{"formula": "VCoGe", "sg": "F-43m", "xc": "DFT (r2SCAN)", "high-frequency edge of the phonon DOS [cm^-1]": 378, "highest zone-center longitudinal optical phonon frequency [cm^-1]": 378, "average phonon frequency [cm^-1]": 241, "Debye temperature from the first moment of the phonon density of states [K]": 462, "max. phononic bandgap width [cm^-1]": 0, "zero-point energy (ZPE) [meV per atom]": 44.8}
{"formula": "Sn2GeF6", "sg": "P-1", "xc": "DFT (r2SCAN)", "high-frequency edge of the phonon DOS [cm^-1]": 555, "highest zone-center longitudinal optical phonon frequency [cm^-1]": 555, "average phonon frequency [cm^-1]": 202, "Debye temperature from the first moment of the phonon density of states [K]": 388, "max. phononic bandgap width [cm^-1]": 41, "zero-point energy (ZPE) [meV per atom]": 37.6}
{"formula": "K2Mn3Te4", "sg": "Ibam, no. 72", "xc": "r2SCAN+rVV10", "high-frequency edge of the phonon DOS [cm^-1]": 227, "highest zone-center longitudinal optical phonon frequency [cm^-1]": 227, "average phonon frequency [cm^-1]": 114, "Debye temperature from the first moment of the phonon density of states [K]": 218, "max. phononic bandgap width [cm^-1]": 28, "zero-point energy (ZPE) [meV per atom]": 21.1}
{"formula": "BaBiBO4", "sg": "P21/m", "xc": "DFT (r2SCAN)", "high-frequency edge of the phonon DOS [cm^-1]": 991, "highest zone-center longitudinal optical phonon frequency [cm^-1]": 991, "average phonon frequency [cm^-1]": 394, "Debye temperature from the first moment of the phonon density of states [K]": 757, "max. phononic bandgap width [cm^-1]": 132, "zero-point energy (ZPE) [meV per atom]": 73.4}
{"formula": "Ba3TiSn2O9", "sg": "P-3m1, no. 164", "xc": "DFT (r2SCAN)", "high-frequency edge of the phonon DOS [cm^-1]": 756, "highest zone-center longitudinal optical phonon frequency [cm^-1]": 752, "average phonon frequency [cm^-1]": 301, "Debye temperature from the first moment of the phonon density of states [K]": 577, "max. phononic bandgap width [cm^-1]": 89, "zero-point energy (ZPE) [meV per atom]": 55.9}
{"formula": "CaHfSi2O7", "sg": "C2, no. 5", "xc": "DFT (r2SCAN)", "high-frequency edge of the phonon DOS [cm^-1]": 1097, "highest zone-center longitudinal optical phonon frequency [cm^-1]": 1097, "average phonon frequency [cm^-1]": 460, "Debye temperature from the first moment of the phonon density of states [K]": 883, "max. phononic bandgap width [cm^-1]": 153, "zero-point energy (ZPE) [meV per atom]": 85.6}
{"formula": "Mn2(HPO3)F2", "sg": "Pnma, no. 62", "xc": "r2SCAN+U", "high-frequency edge of the phonon DOS [cm^-1]": 2547, "highest zone-center longitudinal optical phonon frequency [cm^-1]": 2547, "average phonon frequency [cm^-1]": 490, "Debye temperature from the first moment of the phonon density of states [K]": 940, "max. phononic bandgap width [cm^-1]": 1401, "zero-point energy (ZPE) [meV per atom]": 91.1}
{"formula": "AuAsO2", "sg": "C2, no. 5", "xc": "r2SCAN+rVV10", "high-frequency edge of the phonon DOS [cm^-1]": 887, "highest zone-center longitudinal optical phonon frequency [cm^-1]": 887, "average phonon frequency [cm^-1]": 323, "Debye temperature from the first moment of the phonon density of states [K]": 619, "max. phononic bandgap width [cm^-1]": 109, "zero-point energy (ZPE) [meV per atom]": 60.0}
{"formula": "ordered Mg0.5Cd0.5S", "sg": "P-4m2, no. 115", "xc": "DFT (r2SCAN)", "high-frequency edge of the phonon DOS [cm^-1]": 389, "highest zone-center longitudinal optical phonon frequency [cm^-1]": 389, "average phonon frequency [cm^-1]": 211, "Debye temperature from the first moment of the phonon density of states [K]": 404, "max. phononic bandgap width [cm^-1]": 19, "zero-point energy (ZPE) [meV per atom]": 39.2}
{"formula": "Y3HfN4", "sg": "Cmmm, no. 65", "xc": "DFT (r2SCAN)", "high-frequency edge of the phonon DOS [cm^-1]": 600, "average phonon frequency [cm^-1]": 310, "Debye temperature from the first moment of the phonon density of states [K]": 596, "max. phononic bandgap width [cm^-1]": 23, "zero-point energy (ZPE) [meV per atom]": 57.7, "specific heat at constant volume at 298 K [kJ/(kg K)]": 0.324}
{"formula": "Co2FeSi", "sg": "Fm-3m, no. 225", "xc": "DFT (r2SCAN)", "high-frequency edge of the phonon DOS [cm^-1]": 388, "average phonon frequency [cm^-1]": 256, "Debye temperature from the first moment of the phonon density of states [K]": 491, "max. phononic bandgap width [cm^-1]": 25, "zero-point energy (ZPE) [meV per atom]": 47.6, "specific heat at constant volume at 298 K [kJ/(kg K)]": 0.433}
{"formula": "GaTaO4 (gallium tantalate)", "sg": "Pnc2, no. 30", "xc": "DFT (r2SCAN)", "high-frequency edge of the phonon DOS [cm^-1]": 869, "average phonon frequency [cm^-1]": 385, "Debye temperature from the first moment of the phonon density of states [K]": 738, "max. phononic bandgap width [cm^-1]": 0, "zero-point energy (ZPE) [meV per atom]": 71.5, "specific heat at constant volume at 298 K [kJ/(kg K)]": 0.352}
{"formula": "SmMnSbO", "sg": "P4/nmm", "xc": "DFT (r2SCAN)", "high-frequency edge of the phonon DOS [cm^-1]": 523, "highest zone-center longitudinal optical phonon frequency [cm^-1]": 500, "average phonon frequency [cm^-1]": 198, "Debye temperature from the first moment of the phonon density of states [K]": 381, "max. phononic bandgap width [cm^-1]": 65, "zero-point energy (ZPE) [meV per atom]": 36.9}
{"formula": "calcium metagermanate perovskite", "sg": "Pnma, no. 62", "xc": "DFT (r2SCAN)", "high-frequency edge of the phonon DOS [cm^-1]": 794, "average phonon frequency [cm^-1]": 368, "Debye temperature from the first moment of the phonon density of states [K]": 705, "max. phononic bandgap width [cm^-1]": 57, "zero-point energy (ZPE) [meV per atom]": 68.4, "specific heat at constant volume at 298 K [kJ/(kg K)]": 0.590}
{"formula": "AuAlTe2", "sg": "Ibam", "xc": "r2SCAN+rVV10", "high-frequency edge of the phonon DOS [cm^-1]": 369, "average phonon frequency [cm^-1]": 141, "Debye temperature from the first moment of the phonon density of states [K]": 270, "max. phononic bandgap width [cm^-1]": 63, "zero-point energy (ZPE) [meV per atom]": 26.2, "specific heat at constant volume at 298 K [kJ/(kg K)]": 0.197}
{"formula": "AgAu2O4", "sg": "I4_1/a, no. 88", "xc": "DFT (r2SCAN)", "remark": "may be too low, without LO-TO splitting", "high-frequency edge of the phonon DOS [cm^-1]": 638}
{"formula": "Ca2ZnBiSb", "sg": "Cmc21", "xc": "r2SCAN+rVV10", "high-frequency edge of the phonon DOS [cm^-1]": 245, "average phonon frequency [cm^-1]": 124, "Debye temperature from the first moment of the phonon density of states [K]": 237, "max. phononic bandgap width [cm^-1]": 0, "zero-point energy (ZPE) [meV per atom]": 23.0, "specific heat at constant volume at 298 K [kJ/(kg K)]": 0.253}
{"formula": "MgInCr4Se8", "sg": "F-43m, no. 216", "xc": "DFT (r2SCAN)", "high-frequency edge of the phonon DOS [cm^-1]": 282, "average phonon frequency [cm^-1]": 170, "Debye temperature from the first moment of the phonon density of states [K]": 326, "max. phononic bandgap width [cm^-1]": 9, "zero-point energy (ZPE) [meV per atom]": 31.6, "specific heat at constant volume at 298 K [kJ/(kg K)]": 0.335}
{"formula": "huntite-type lanthanum scandium borate", "xc": "DFT (r2SCAN)", "high-frequency edge of the phonon DOS [cm^-1]": 1415, "highest zone-center longitudinal optical phonon frequency [cm^-1]": 1415, "average phonon frequency [cm^-1]": 520, "Debye temperature from the first moment of the phonon density of states [K]": 998, "max. phononic bandgap width [cm^-1]": 220, "zero-point energy (ZPE) [meV per atom]": 96.8}
{"formula": "BaMnO2Br", "sg": "Cmcm, no. 63", "xc": "r2SCAN+U", "high-frequency edge of the phonon DOS [cm^-1]": 684, "highest zone-center longitudinal optical phonon frequency [cm^-1]": 680, "average phonon frequency [cm^-1]": 258, "Debye temperature from the first moment of the phonon density of states [K]": 496, "max. phononic bandgap width [cm^-1]": 86, "zero-point energy (ZPE) [meV per atom]": 48.0}
{"formula": "Ni19Ge12", "sg": "C2, no. 5", "xc": "DFT (r2SCAN)", "high-frequency edge of the phonon DOS [cm^-1]": 326, "average phonon frequency [cm^-1]": 180, "Debye temperature from the first moment of the phonon density of states [K]": 345, "max. phononic bandgap width [cm^-1]": 0, "zero-point energy (ZPE) [meV per atom]": 33.5, "specific heat at constant volume at 298 K [kJ/(kg K)]": 0.362}
{"formula": "SrMgSn(PO4)2", "sg": "P-1, no. 2", "xc": "DFT (r2SCAN)", "high-frequency edge of the phonon DOS [cm^-1]": 1178, "highest zone-center longitudinal optical phonon frequency [cm^-1]": 1176, "average phonon frequency [cm^-1]": 445, "Debye temperature from the first moment of the phonon density of states [K]": 854, "max. phononic bandgap width [cm^-1]": 262, "zero-point energy (ZPE) [meV per atom]": 82.8}
{"formula": "TlRe3Se4Cl2", "sg": "P-1, no. 2", "xc": "r2SCAN+rVV10", "high-frequency edge of the phonon DOS [cm^-1]": 313, "average phonon frequency [cm^-1]": 172, "Debye temperature from the first moment of the phonon density of states [K]": 330, "max. phononic bandgap width [cm^-1]": 26, "zero-point energy (ZPE) [meV per atom]": 32.0, "specific heat at constant volume at 298 K [kJ/(kg K)]": 0.203}
{"formula": "beta-calcium chromite", "xc": "r2SCAN+U", "high-frequency edge of the phonon DOS [cm^-1]": 709, "highest zone-center longitudinal optical phonon frequency [cm^-1]": 703, "average phonon frequency [cm^-1]": 394, "Debye temperature from the first moment of the phonon density of states [K]": 756, "max. phononic bandgap width [cm^-1]": 0, "zero-point energy (ZPE) [meV per atom]": 73.3}